formula & symmetry & theory & remark & magnetic moment [μB per atom] \\
\hline
RbInSiS4 & I222 & r²SCAN+rVV10 & - & 0.0 \\
Ca3Bi2Si3O12 & Ia-3d & r2SCAN & - & 0.0 \\
antiperovskite Y3AlC & - & r2SCAN & - & 0.0 \\
NaCuS & Pnma & r²SCAN+rVV10 & - & 0.0 \\
monoclinic zirconium(IV) molybdate & C2/m & r²SCAN+rVV10 & - & 0.0 \\
cubic Ba2BiInO6 & Fm-3m & rev-vdW-DF2 & - & 0.0 \\
tetragonal Ag2BaSiTe4 & I-42m & r²SCAN+rVV10 & - & 0.0 \\
tetragonal bismuth orthoniobate & I41/a & r2SCAN & - & 0.0 \\
trigonal Mg2BiI & P-3m1 & r²SCAN+rVV10 & - & 0.0 \\
tetragonal Sm4Mn2Sb3O4 & I4/mmm & r2SCAN & 4f moments left out & 0.0 \\
trigonal LiPd3Al6 & P-3m1 & r2SCAN & - & 0.0 \\
tetragonal hydrogen iodide & P-4 & r²SCAN+rVV10 & - & 0.0 \\